Simulation summary

formula  space group  case  method  remark  result
NiPtSi2  Pmn21  +1% uniaxial strain along [010], other dimensions held  LAK  -  density of electronic states g(E) within roughly 0.2 eV on either side of the Fermi level 0.247 states/eV per atom
O8Ti3Zr  P-4m2  +1.5% uniaxial strain along [110]  PBEsol  -  a-axis lattice constant 3.845 angstrom; length of lattice vector c 9.809 angstrom; mass density 4.156 g/cm3; mean nearest-neighbor separation 1.966 angstrom; shortest bond length from Zr to its first coordination sphere 2.014 angstrom; longest Zr bond length in the first coordination shell 2.187 angstrom
O5SbTa  Pm  -  PBE  without LO-TO splitting  highest-frequency Γ mode without LO–TO splitting 860 cm-1
H4K4NiPt  P4/mmm  -  PBE  -  C44 6.88 GPa
MgPb2S2Se  P-3m1  -  PBEsol  -  ΔHf -0.79 eV/atom
In2Ga2AlAs5  R3m  R3m order with 21% unlike pairs  PBEsol  -  mean atomic volume 24.9 Å^3/atom
wurtzite CdSe  P63mc  +1.5% uniaxial strain along [11-20]  Stillinger-Weber (force field)  -  minimum optical phonon frequency ω_min at the Γ point (imaginary modes negative) 73.32 cm-1
GaSbSe2Te  R3m  -  r2SCAN+D3(BJ)-ATM  doubtful: it includes the strain energy of another functional's geometry  ΔHf -0.28 eV/atom
Cu3Fe3SSe5  P3m1  +3% biaxial strain in the (0001) plane, other dimensions held  rev-vdW-DF2  -  mean nearest-neighbor separation 2.366 angstrom; shortest bond length from Se to its first coordination sphere 2.371 angstrom; longest Se bond length in the first coordination shell 2.557 angstrom
MgSnN2  P3m1  -  r2SCAN  -  G_VRH 62.86 GPa; Young's modulus (Voigt–Reuss–Hill average) 161.7 GPa; C11 228.5 GPa; C12 94.10 GPa; C13 71.20 GPa; C33 207.1 GPa
AgCl6CsKLa  F-43m  -  r2SCAN+rVV10  -  calculated VBM–CBM gap 3.85 eV
TiSn2Te6  P-3m1  -  PBE+rVV10L  -  mean atomic volume 30.0 Å^3/atom
As2BaPt2Sr  P-3m1  -  PET-OMAD-S (machine-learned potential)  -  mean atomic volume 24.3 Å^3/atom
Nb2S5  Pbam  -  PBE  -  mass density 2.902 g/cm3; mean nearest-neighbor separation 2.293 angstrom; lattice constant b 15.63 angstrom; length of lattice vector c 4.050 angstrom; minimum nearest-neighbour distance for Nb 2.243 angstrom
Cd2MnTe4Zn  Cm  -  HSEsol  -  calculated VBM–CBM gap 1.44 eV
Sb2S2Te  I4/mmm  -  PBE+D3  -  mean atomic volume 26.0 Å^3/atom